When gaseous SiH2(NHtBu) (name: (tert-butylamido)dihydridosilicon) is calculated with binary-encounter-Bethe (BEB) theory on G0W0 levels//ωB97X-D3(BJ) (remark: not checked against measurements), the electron ionization (EI) cross-section peak energy is 70 eV.

We ran r2SCAN+rVV10 with HSE06 band edges on W replacing Mg in MgZnSe$_{2}$ [#115] (ordered alloy, at the chemical-potential limit that minimizes the defect formation energy, μ_W = 0 eV and μ_Mg = -2.03 eV referenced to the elements) (remark: not checked against measurements) and found that its formation energy (charge +2, Fermi level at VBM) is 0.32 eV, its formation energy (charge +1, Fermi level at VBM) is 1.86 eV, its formation energy (charge -1, Fermi level at VBM) is 6.94 eV, its formation energy (charge -2, Fermi level at VBM) is 10.17 eV and its formation energy for E$_{F}$ in the middle of the band gap is 3.26 eV.

We ran ωB97X-D3(BJ) on the transition state of the gas-phase silylation V(N(CH3)2)4 + SiH4 → V(N(CH3)2)3(SiH3) + HN(CH3)2 (doublet path) and found that its r(V–N) for the bond being broken is 2.02 Å, its breaking-bond V-N MBO is 0.59, its r(H–Si) for the bond being broken is 1.99 Å, its breaking-bond H-Si MBO is 0.63, its V···Si separation in the nascent bond is 3.93 Å and its Mayer bond index for the forming V-Si bond is 0.11.

When cleavage fracture on a (100) plane decorated with Mo_Ti substitutional defects in titanium(III) nitride [#225] (areal density of Mo 2.79 per nm² (1 every 4 planar primitive cells), neutral cell, future cleavage plane between layers 2.12 Å apart with Ti and N outermost on each face, Mo sheet in the bulk before fracture) is calculated with DFT-r2SCAN, the Bader charge on Mo is 1.44 e, the minimum Mo-N distance is 2.167 Å and the dilation normal to the plane of the sheet is 0.04 Å.

We ran LAK on r2SCAN geometries on a Zn atom (bonded to 4 O; 3.52 Å from the defect) at an O vacancy holding one H (charge +1; as H on metal; the missing O was bonded to 1 Ga and 2 Zn; nearest metals Ga at 1.7 Å, Zn at 2.0 Å, Zn at 2.1 Å, Ga at 3.0 Å and Zn at 3.4 Å) in amorphous gallium-zinc oxide (1:2 Ga:Zn) (remark: such values missed their lab check; a learned potential made the glass) and found that its ⁶⁷Zn NMR quadrupolar coupling parameter C_Q is 22.7 MHz.

We ran RPBE//r2SCAN+rVV10 on the etch step (*O)2SiF2 + HCl(g) + H2O(g) → (*O)SiClF2 + *OH + H2O(g) (HCl breaking the Si-O back bond, with H2O as the proton's relay) on α-quartz SiO2(0001) with 9.7 geminal silanols per nm² (1.44 nm² cell) (remark: not checked against measurements; a proton is already shared or passed in the adsorbed state) and found that its energy of co-adsorption of both molecules prior to reaction (exothermic negative) is -0.40 eV.

When Ta replacing Hf adjacent to the O vacancy in hafnium zirconate [#7] (+1 charge state, polar o-phase, Hf and Zr ordered on alternate (001) planes, O site with O–Hf = 2.13–2.25 Å (×2) and O–Zr = 2.13–2.26 Å (×2)) is calculated with DFT-r2SCAN (remark: such values missed their lab check), the initial-state chemical shift of the oxygen 1s binding energy for one atom 3.0 Å from the centre of the defect, referenced to the perfect lattice is 0.17 eV, the initial-state chemical shift of the oxygen 1s binding energy for one atom 3.1 Å from the centre of the defect, referenced to the perfect lattice is 0.12 eV, the O 1s binding energy shift from the defect-free crystal in the initial-state approximation, for one atom 3.2 Å from the defect centre (lower value of 2 site types at this distance) is 0.21 eV, the initial-state O 1s core-level binding energy shift relative to the pristine crystal for an atom 3.2 Å from the defect center (higher value of 2 inequivalent site types at that distance) is 0.32 eV, the initial-state chemical shift of the oxygen 1s binding energy for one atom 3.5 Å from the centre of the defect, referenced to the perfect lattice is 0.31 eV and the initial-state chemical shift of the oxygen 1s binding energy for one atom 4.3 Å from the centre of the defect, referenced to the perfect lattice is 0.09 eV.

We ran CCSD(T)//ωB97X-D3(BJ) on the gas-phase dissociative ionization e⁻ + MgCp(iPr) → Mg(iPr) + Cp⁺ + 2 e⁻ (remark: not checked against measurements) and found that its thermochemical threshold at 0 K is 12.07 eV.